Computed values

* reaction CH3OH* → CH3* + OH* on Ru(0001) precovered with 5.9 CH3 per nm², cell cross-section 1.02 nm^2: optB88-vdW//rev-vdW-DF2 (remark: the same calculation in rev-vdW-DF2 missed its lab check on clean surfaces' barriers) activation barrier from the adsorbed reactant 1.47 eV, reverse activation barrier from the separately adsorbed products 2.21 eV, energy of the transition state relative to the gas-phase reactant 0.84 eV, energy of the transition state less that on the clean surface, both relative to the gas -0.04 eV
* isomerization of the cyclic adsorbate cyclo[CCCH2CH2CH(O)CCHCH]* to ring-opened CHCHCCH(O)CH2CH2CC* on Ir(100): optB88-vdW//rev-vdW-DF2 (remark: the same calculation in rev-vdW-DF2 missed its lab check) activation barrier from the adsorbed reactant 0.74 eV
* the reaction MoH2Cp2* → MoHCp2* + H* on Mo(110) precovered with 10.3 CO per nm², 1.75 nm² cell: optB88-vdW//rev-vdW-DF2 (remark: the same calculation in rev-vdW-DF2 missed its lab check on clean surfaces' barriers; an adsorbate's ring lies on the surface, and has nearly left its metal; an adsorbed state may be short-lived) activation barrier from the adsorbed reactant 0.73 eV
* conversion of adsorbed Rh(acac)(CO)2 into Rh(CH3C(O)CHC(CH2)O)(CO)2* and H* on Rh(111) pre-covered with 7.6 CO species nm⁻², 1.57 nm² cell, acac: acetylacetonate: r2SCAN+rVV10//rev-vdW-DF2 (remark: the same calculation in rev-vdW-DF2 missed its lab check on clean surfaces' barriers; the barrier may be far too high, as the path may not begin at the reactant's lowest pose; the slab's lower magnetic state isn't used) activation barrier from the adsorbed reactant 0.63 eV, energy of the transition state relative to the gas-phase reactant -2.34 eV, energy of the transition state less that on the clean surface, both relative to the gas 1.28 eV
* decomposition of Si2Cl6* to SiCl2SiCl3* + Cl* on Co/Si-terminated CoSi(100) preloaded with 1.9 (Cp)/nm², cell cross-section 1.56 nm^2: r2SCAN+rVV10//rev-vdW-DF2 (remark: the same calculation in rev-vdW-DF2 missed its lab check on clean surfaces' barriers; the slab's lower magnetic state isn't used) activation barrier from the adsorbed reactant 0.16 eV, energy of the transition state relative to the gas-phase reactant -1.82 eV
* reaction RhF5* → RhF4* + F* on Si-terminated MnP-type RhSi(011) (axes b < a < c) precovered with 7.6 F per nm², cell cross-section 1.58 nm^2: rev-vdW-DF2 (remark: this method missed its lab check on clean surfaces' barriers; the surface itself rearranges; the layer rearranges into a higher form than its reference, and a lower one may exist; an adsorbed state may be short-lived; the search may have missed a lower arrangement of the layer) activation barrier from the adsorbed reactant 0.11 eV
* the reaction Si3H8* → SiH3SiH2SiH2* + H* on Si-terminated tetragonal MoSi2(112) precovered with 2.4 (CH3)3CN per nm², 1.65 nm² cell: optB88-vdW//rev-vdW-DF2 (remark: the same calculation in rev-vdW-DF2 missed its lab check on clean surfaces' barriers) activation barrier from the adsorbed reactant 0.97 eV, reverse activation barrier from the separately adsorbed products 1.73 eV, energy of the transition state relative to the gas-phase reactant 0.40 eV
* the reaction CHOH* → HCO* + H* on Al/Cu-terminated θ-CuAl2(101): RPBE//rev-vdW-DF2 activation barrier from the adsorbed reactant 0.81 eV
* reaction AlH(N(CH3)2)2* → AlH(N(CH3)2)* + N(CH3)2* on Al-terminated D023-ZrAl3(110): RPBE//rev-vdW-DF2 activation barrier from the adsorbed reactant 0.79 eV, energy of the transition state relative to the gas-phase reactant -0.97 eV
* SiH2F* → SiH2* + F* on the Ni/Si-terminated NiSi(010) surface (lattice parameters b < a < c): optB88-vdW//rev-vdW-DF2 (remark: the same calculation in rev-vdW-DF2 missed its lab check; a bond is so stretched that an adsorbate may be little more than its pieces) activation barrier from the adsorbed reactant 0.24 eV
* the reaction SiH2Cl2* → SiHCl2* + H* on Si-terminated PtSi(011) (axes b < a < c) precovered with 15.8 Si per nm², 1.58 nm² cell: RPBE//rev-vdW-DF2 (remark: the search may have missed a lower arrangement of the layer; the reactant is unbound in this method, so this means little) activation barrier from the adsorbed reactant 0.67 eV
* reaction HfH(cyclo[CCHCHCHCH])CpCl* → Hf(cyclo[CCHCHCHCH])CpCl* + H* on Hf/N-terminated HfN(100): optB88-vdW//rev-vdW-DF2 (remark: the same calculation in rev-vdW-DF2 missed its lab check) activation barrier from the adsorbed reactant 0.77 eV
* the reaction Ru(CO)4* → Ru(CO)3* + CO* on Al-terminated RuAl(100) precovered with 13.0 H per nm², 1.07 nm² cell: RPBE//rev-vdW-DF2 (remark: the layer rearranges into a higher form than its reference, and a lower one may exist; it may split as it lands; the saddle has no imaginary mode on a rigid slab) activation barrier from the adsorbed reactant 0.07 eV
* H transfer from adsorbed SiH3Br to the Si/Ti-terminated C54-TiSi2(131) surface (unit cell with a < b < c) to give SiH2Br* and H*: optB88-vdW//rev-vdW-DF2 (remark: the same calculation in rev-vdW-DF2 missed its lab check; it probably has a faster way to split) activation barrier from the adsorbed reactant 0.04 eV, energy of the transition state relative to the gas-phase reactant -1.58 eV
* reaction Al(CH2CHCH2)(N(CH3)2)* → Al(N(CH3)2)* + CH2CHCH2* on Al-terminated Ni2Al3(10-11): r2SCAN+rVV10//rev-vdW-DF2 (remark: the same calculation in rev-vdW-DF2 missed its lab check; the barrier may be too low, as DFT didn't follow the whole path) activation barrier from the adsorbed reactant 1.17 eV